{"compound": "MgSnPSb", "space_group": "I212121", "method": "DFT (r2SCAN)", "transverse wave speed cT in a polycrystalline solid [km s⁻¹]": 2.361, "θD from elastic constants [K]": 254.2}
{"compound": "LiCu2VSe2S2", "space_group": "P2", "method": "DFT-PBEsol", "transverse wave speed cT in a polycrystalline solid [km s⁻¹]": 1.801, "θD from elastic constants [K]": 214.4}
{"compound": "InAl3As2Sb2", "space_group": "R3m", "method": "DFT-PBEsol", "transverse wave speed cT in a polycrystalline solid [km s⁻¹]": 2.589, "θD from elastic constants [K]": 285.3}
{"compound": "monoclinic Ta₂Nb₃VAsP₅", "space_group": "Cm", "method": "SevenNet-0 (machine-learned potential)", "transverse wave speed cT in a polycrystalline solid [km s⁻¹]": 2.764, "θD from elastic constants [K]": 366.2}
{"compound": "tetragonal Ga₃BP₄", "space_group": "P-4m2", "method": "DFT-PBEsol", "transverse wave speed cT in a polycrystalline solid [km s⁻¹]": 3.961, "θD from elastic constants [K]": 501.2}
{"compound": "Zr3Mn3Co3SiGe2", "space_group": "Imm2", "method": "DFT-PBEsol", "transverse wave speed cT in a polycrystalline solid [km s⁻¹]": 3.349, "θD from elastic constants [K]": 472.4}
{"compound": "ScIn2N3", "space_group": "Immm", "method": "DFT-PBEsol", "transverse wave speed cT in a polycrystalline solid [km s⁻¹]": 3.820, "θD from elastic constants [K]": 550.1}
{"compound": "Cu3ScAl2O6", "space_group": "C2/m", "method": "PET-MAD-S 1.6 (machine-learned potential)", "transverse wave speed cT in a polycrystalline solid [km s⁻¹]": 3.891, "θD from elastic constants [K]": 585.5}
{"compound": "tetragonal CrCu₂Pd", "space_group": "P4/mmm", "method": "hybrid DFT (HSE06)", "transverse wave speed cT in a polycrystalline solid [km s⁻¹]": 2.372, "θD from elastic constants [K]": 330.1}
{"compound": "BeSiAs2", "space_group": "Pna21", "method": "HISS", "transverse wave speed cT in a polycrystalline solid [km s⁻¹]": 4.054, "θD from elastic constants [K]": 502.0}
{"compound": "orthorhombic Ag₂CdSiS₂Se₂", "space_group": "Fmm2", "method": "DFT-PBEsol", "transverse wave speed cT in a polycrystalline solid [km s⁻¹]": 1.800, "θD from elastic constants [K]": 212.1}
{"compound": "orthorhombic V₃Mn", "space_group": "Cmmm", "method": "DFT-PBEsol", "transverse wave speed cT in a polycrystalline solid [km s⁻¹]": 3.295, "θD from elastic constants [K]": 479.1}
{"compound": "monoclinic CsRb₃AuI₂Cl", "space_group": "Pm", "method": "DFT-PBEsol", "transverse wave speed cT in a polycrystalline solid [km s⁻¹]": 1.167, "θD from elastic constants [K]": 109.5}
{"compound": "monoclinic MgCd₅S₄Se₂", "space_group": "Cm", "method": "DFT-PBEsol", "transverse wave speed cT in a polycrystalline solid [km s⁻¹]": 1.855, "θD from elastic constants [K]": 211.6}
{"compound": "Au2SiS3", "space_group": "Cmc21", "method": "DFT-PBEsol", "transverse wave speed cT in a polycrystalline solid [km s⁻¹]": 1.187, "θD from elastic constants [K]": 137.8}
{"compound": "monoclinic Au₂Al₂SeS₃", "space_group": "C2", "method": "DFT-PBEsol", "transverse wave speed cT in a polycrystalline solid [km s⁻¹]": 1.749, "θD from elastic constants [K]": 212.4}
{"compound": "CdZn2Se2Te", "space_group": "Cmc21", "method": "DFT-PBEsol", "transverse wave speed cT in a polycrystalline solid [km s⁻¹]": 1.949, "θD from elastic constants [K]": 220.0}
{"compound": "monoclinic Ca₄Al₃GaO₁₀", "space_group": "C2/m", "method": "DFT-PBEsol", "transverse wave speed cT in a polycrystalline solid [km s⁻¹]": 4.232, "θD from elastic constants [K]": 620.8}
{"compound": "orthorhombic Sr₂Mg₄Bi₃Sb", "space_group": "Amm2", "method": "PBEsol+D3(BJ)", "transverse wave speed cT in a polycrystalline solid [km s⁻¹]": 1.445, "θD from elastic constants [K]": 159.2}
{"compound": "tetragonal LiAg₃Sr₄As₄", "space_group": "I-42m", "method": "SOGGA", "transverse wave speed cT in a polycrystalline solid [km s⁻¹]": 2.340, "θD from elastic constants [K]": 271.0}
{"compound": "GaBiS3", "space_group": "P21/m", "method": "DFT-PBEsol", "transverse wave speed cT in a polycrystalline solid [km s⁻¹]": 1.844, "θD from elastic constants [K]": 214.7}
{"compound": "cubic CaHg₃F₈", "space_group": "Pm-3m", "method": "DFT-PBEsol", "transverse wave speed cT in a polycrystalline solid [km s⁻¹]": 1.650, "θD from elastic constants [K]": 230.5}
{"compound": "tetragonal BaCaW₂O₈", "space_group": "I-4", "method": "DFT-PBEsol", "transverse wave speed cT in a polycrystalline solid [km s⁻¹]": 2.040, "θD from elastic constants [K]": 278.4}
{"compound": "orthorhombic Eu₂NiPdZn₂Al₄", "space_group": "Amm2", "method": "SevenNet-l3i5 (machine-learned potential)", "transverse wave speed cT in a polycrystalline solid [km s⁻¹]": 2.040, "θD from elastic constants [K]": 253.5}
{"compound": "RbKTl2BrCl3", "space_group": "Pm", "method": "DFT-PBEsol", "transverse wave speed cT in a polycrystalline solid [km s⁻¹]": 1.341, "θD from elastic constants [K]": 138.8}
{"compound": "triclinic Li₂Na₂ZrS₃Se", "space_group": "P1", "method": "DFT-PBEsol", "remark": "doubtful: it relaxed to a cell whose proportions differ from the given one's by over 8%", "transverse wave speed cT in a polycrystalline solid [km s⁻¹]": 1.720, "θD from elastic constants [K]": 193.1}
{"compound": "Ru3ZnSiGe", "space_group": "I4/mmm", "method": "DFT-PBEsol", "transverse wave speed cT in a polycrystalline solid [km s⁻¹]": 2.951, "θD from elastic constants [K]": 419.1}
{"compound": "tetragonal Fe₂Ni₃Pt", "space_group": "P4/mmm", "method": "DFT-PBEsol", "transverse wave speed cT in a polycrystalline solid [km s⁻¹]": 2.913, "θD from elastic constants [K]": 428.4}
{"compound": "CdHg3Se2STe", "space_group": "Cm", "method": "PET-MAD-S 1.6 (machine-learned potential)", "transverse wave speed cT in a polycrystalline solid [km s⁻¹]": 1.329, "θD from elastic constants [K]": 143.7}
{"compound": "orthorhombic Cd₃Hg₃Se₂Te₄", "space_group": "C222", "method": "PET-MAD-S 1.6+D3(BJ) (machine-learned potential)", "transverse wave speed cT in a polycrystalline solid [km s⁻¹]": 1.360, "θD from elastic constants [K]": 142.8}
{"compound": "orthorhombic Nb₂RuMo", "space_group": "Pmmm", "method": "DFT (r2SCAN)", "transverse wave speed cT in a polycrystalline solid [km s⁻¹]": 3.029, "θD from elastic constants [K]": 399.9}
{"compound": "tetragonal Rb₄KAgTe₂H₂", "space_group": "I4/mmm", "method": "BLYP", "transverse wave speed cT in a polycrystalline solid [km s⁻¹]": 1.567, "θD from elastic constants [K]": 158.1}